DFT results

According to PBE, InGaTe2 (I222) (-3% biaxial strain in the (001) plane) (remark: doubtful) has a cell parameter along the c axis of 8.756 Å and a perpendicular strain ε⊥ along the (001) normal of 3.061 %.
According to PBE, KCuNbN2 (P-4m2) has a mean atomic volume of 17.6 Å³/atom.
At the PET-OMat-S (machine-learned potential) level, ordered Ta0.5Nb0.5HfGe2 (Pmmm) shows a mean atomic volume of 18.0 Å³/atom.
According to PBEsol, SnGeSi2O8 (Pm) has a ΔHf of -2.20 eV per atom.